Calculated properties

Compound, Space group, Case, Functional, Remark, Result
clean Ru(0001), -, "reaction Ru(tmm)(CO)3 → Ru(tmm)(CO)2* + CO* (Ru(tmm)(CO)3 = tricarbonyl(trimethylenemethane)ruthenium) at a full inhibitor layer of ethanethiol (bound by EtSH → C2H5S* + ½ H2; 6.3 per nm²), 1.57 nm² cell, gas at 10 Pa", transition-state theory on r2SCAN+rVV10, "not checked against measurements; a higher saddle may lie on the way; a spectator ligand has slipped on or left its metal; an unconfirmed saddle; the inhibitors move aside, over an unknown barrier; with estimated vibrations", log10 of the prefactor of the reaction from the adsorbed state in s⁻¹ at 250 °C 12.5; log10(k/s⁻¹) from the adsorbed state at 250 °C -9.9
CH3C(C)CH3(ads) on β-Mo2N(001) (Mo/N-term.), -, -, r2SCAN+rVV10//rev-vdW-DF2, the same calculation in rev-vdW-DF2 missed its lab check, ΔE_form (ref. CH4(g) and H2(g)) 2.64 eV
amorphous In-Zn oxide (In:Zn = 1:3), -, "O atom (neighbours Zn at 1.88 Å (which has 3 O), Zn at 2.06 Å (4 O), Zn at 2.06 Å (4 O), In at 2.19 Å (6 O)), defect-free, quenched sample 4, 1 eV broadening, energy scale calibrated to ZnO's measured peak", r2SCAN with half a core hole, such values missed their lab check; a learned potential made the glass, "leading-edge position of the O K-edge XAS at σ_abs = 0.25 Mb 531.78 eV; E_centroid (O K-edge XAS, 528–548 eV) 538.61 eV; O K-edge XAS peak position (1st of 3 peaks) 533.5 eV; O K-edge XAS peak position (peak 2 of 3) 536.4 eV; O K-edge absorption peak energy (3rd of 3 peaks) 546.8 eV"
Ga-doped 3C-SiC (F-43m) with 3.7% of the Si sites substituted (1.8×10²¹ cm⁻³), -, "periodic array of neutral dopants, at the undoped r2SCAN lattice, no spin-orbit coupling", HSE06 on r2SCAN geometries, not checked against measurements, total moment μ_tot per dopant 0.27 μB; spin magnetic moment at the Ga site 0.02 μB; local magnetic moment on the neighbors of Ga 0.09 μB
rhombohedral CaSi2, R-3m, point defect V_Si, PBEsol + transition-state theory with r2SCAN vibrations, "the same calculation in r2SCAN missed its lab check on diffusion in compounds; a lower path may exist; an unusually large prefactor, for which the harmonic approximation is untested", base-10 logarithm of the c-axis defect diffusivity in cm²/s at 300 °C -36.1
atomic C adsorbed on Al-terminated θ-CuAl2(001) precovered with 10.9 O per nm², -, 1.46 nm² cell, RPBE//rev-vdW-DF2, "the same calculation in rev-vdW-DF2 missed its lab check on clean surfaces; the surface itself rearranges; the layer rearranges into a higher form than its reference, and a lower one may exist; the layer has a lower arrangement that the search missed; may include a further rebuilding of the surface", ΔE_form (ref. CH4(g) and H2(g)) 2.16 eV; weakening of adsorption relative to the clean surface (positive if weaker) 0.07 eV
"hydroxylated (-111) surface of monoclinic ZrO2, with 4.5 bridging OH groups per nm²", -, "reaction O-H* + HfCl4 → O-HfCl3* + HCl at a full inhibitor layer of (dimethylamino)trimethylsilane (bound by SiMe3(NMe2) + H* → SiC3H9* + C2H7N; 3.0 per nm²), less one molecule per cell,, 1.33 nm² cell, gas at 10 Pa", transition-state theory on ωB97M-V//r2SCAN+rVV10, not checked against measurements; with estimated vibrations, "lg(r_net / s⁻¹) per site, competing pathways excluded, T = 150 °C 3.3; lg(r_net / s⁻¹) per site, competing pathways excluded, T = 250 °C 4.1; lg(r_net / s⁻¹) per site, competing pathways excluded, T = 350 °C 4.1"
am-InGaZnO4, -, "Zn atom (bonded to 5 O at 1.91 to 2.34 Å), defect-free, quenched sample 6", DFT (r2SCAN), such values missed their lab check; a learned potential made the glass, ⁶⁷Zn quadrupolar coupling constant C_Q 28.9 MHz; electric field gradient asymmetry parameter 0.53
gas-phase reaction MoOF4 + B(OH)(OSiH3)2 → MoO(OB(OSiH3)2)F3 + HF, -, second reactant: a molecular model of boron's hydroxyl; surface modeled: silica, ωB97X-D3(BJ), -, activation entropy ΔS‡ at 298 K and 1 bar for the singlet pathway from isolated reactants -164.8 J/(mol K); zero-point energy correction to the activation enthalpy from separated reactants (singlet pathway) -7.6 kJ mol⁻¹
"HfO2(-111) (monoclinic, chlorinated surface, 9.2 Cl/nm²)", -, "reaction Hf* + Cl* + Hdmae(g) → Hf(dmae)* + HCl(g) (dmae = 2-dimethylaminoethoxide) at a top Hf atom (originally bonded to 4 O and 3 Cl), 1.31 nm² cell", rev-vdW-DF2//r2SCAN+rVV10, not checked against measurements; includes the strain of a crowded layer; may include a rearrangement of the surface, reaction energy ΔE for taking up the ligand -1.41 eV
cleavage of adsorbed OH into coadsorbed H and O on an Rh(111) surface with a preexisting O coverage of 11.9 nm⁻², -, 1.01 nm² cell, harmonic transition-state theory on RPBE//rev-vdW-DF2, -, "decadic logarithm of the forward rate coefficient in s⁻¹ at 200 °C -2.4; decadic logarithm of the forward rate coefficient in s⁻¹ at 300 °C 0.3; decadic logarithm of the forward rate coefficient in s⁻¹ at 400 °C 2.2; log10 of the reverse rate coefficient in s⁻¹ per surface site at 300 °C, for unit coverages of the reacting species 5.3"
hexagonal HfRuP, P-62m, -, DFT (r2SCAN), not checked against measurements; the lattice has imaginary phonons at 295 K in one or more functionals, "specific Sharvin conductance, (0001) plane 0.724 ×10¹⁵ S/m²; specific Sharvin conductance, (10-10) plane 0.279 ×10¹⁵ S/m²; specific Sharvin conductance, (11-20) plane 0.280 ×10¹⁵ S/m²; specific Sharvin conductance, (10-11) plane 0.632 ×10¹⁵ S/m²; ballistic conductance per area, mean over all planes 0.471 ×10¹⁵ S/m²"
clean W(110), -, "reaction C6H13S* + H2O → HexSH + OH* at a full inhibitor layer of hexanethiol (bound by HexSH → C6H13S* + ½ H2; 6.1 per nm²), 1.48 nm² cell", rev-vdW-DF2//r2SCAN+rVV10, r2SCAN+rVV10 missed its lab check on layers' densities and losses; the reference surface relaxed to a lower form, energy change of reaction from isolated reactants to adsorbed products 0.49 eV; ΔEr for non-interacting reactants going to non-interacting products 2.12 eV; desorption energy E_des of the gas-phase product 1.64 eV
one added water molecule (whole or as two hydroxyls) in amorphous In-Ga oxide (In:Ga = 1:2), -, "at a site beside a void where it rests at charge 0 as two hydroxyls, with O bonded to Ga at 1.86 Å, Ga at 2.09 Å, and O bonded to Ga at 1.89 Å, Ga at 2.07 Å, Fermi level at the conduction band minimum, against water vapour", DD-PBE0, "a learned potential made the glass; not checked against measurements, and a related check on crystals missed; without dispersion; one site in one model", defect formation energy E^f[X^q] for q = 0 -0.93 eV
third transition state for Al–Sb bond cleavage in Al(OH)2(H2O)-SbH2 (AlSb cluster model) by H3PO4 in water, -, "3 further explicit waters, etchant at 1 mol/L, a path on which the metal first binds the new group; at this point: H transfer", ωB97M-V/SMD//B3LYP-D4, -, intrinsic atomic orbital partial charge on the central aluminum atom 1.59 e; IAO charge on the leaving Sb -0.18 e
amorphous SiO2 with 4.1 OH per nm², -, "reaction O-[C2H6ClSi]* + MoCl5 → O-MoCl4* + [C2H6ClSi]Cl at a full inhibitor layer of dichlorodimethylsilane (bound by SiMe2Cl2 + H* → SiC2H6Cl* + HCl; 2.8 per nm²), 1.45 nm² cell", r2SCAN+rVV10, not checked against measurements; one patch of a glass that a learned potential made; the slab has a lower form, energy change of reaction from isolated reactants to adsorbed products -0.23 eV; ΔEr for non-interacting reactants going to non-interacting products 0.22 eV